Computed values

The recoil ejection of HfS from the surface of S-for-O substituted monoclinic HfO2(-111) at 5.3 atoms/nm², from an initially bare slab (kick along the outward surface normal applied to HfS as a unit, bridging ligands included, 3 Hf-O, 2 Hf-S and 1 S-Hf surface bonds, Hf 1.44 Å beneath the topmost atom, 1.31 nm² supercell, T = 0 K) was studied in HSE06 on r2SCAN geometries (remark: not checked against measurements), where its frozen-fragment dissociation energy for loss of neutral HfS equals 14.89 eV.

Within PBEsol on r2SCAN geometries, the recoil ejection of H from the surface of non-crystalline SiO2 with 2.1 O–Si(CH3)3 and 2.1 OH per nm² (H bonded to 1 surface O atom and 3.80 Å lower than the highest atom, initial velocity along the outward normal, 1.45 nm² supercell, T = 0 K) (remark: not checked against measurements; a learned potential made the glass) is found to have a neutral H removal energy at frozen geometry of 5.79 eV.

Within PBEsol on r2SCAN geometries, the recoil ejection of AlCl from the surface of (100) surface of aluminum, initially bare, with 3.1 chlorine atoms added per square nanometer (kick along the outward normal to the group fragment of 1 Al and 1 Cl as a whole, which has 1 Al-Al and 2 Al-Cl bonds to the surface and whose Al lies 1.87 Å below the highest atom, 1.27 nm² cell at 0 K) (remark: the same calculation in r2SCAN missed its lab check on differences between elements' cohesive energies) is found to have a frozen-atom removal energy (to take neutral fragment of 1 Al and 1 Cl far away with every atom frozen) of 2.95 eV.